Calculated properties

Heusler MnCo2Si, As substituting for Mn (As_Mn), 1 of 8 replaced by HSE06 hybrid DFT (remark: doubtful: it includes the strain energy of another functional's geometry) -> substitution energy 0.58 eV
Ga6AlP3As4 (Cm), Pb substituting for Ga (site 3 of 6), 1 in 18 by r²SCAN+rVV10 -> substitution energy 2.19 eV
Zn2SiO4 phase II, H substituting for O (H_O), 1 of 16 replaced by DFT-LDA (remark: doubtful: it includes the strain energy of another functional's geometry) -> substitution energy 6.11 eV
La2BiO2 (I4/mmm), Se substituting for O, 1 in 10 by DFT (PBEsol) -> substitution energy 5.42 eV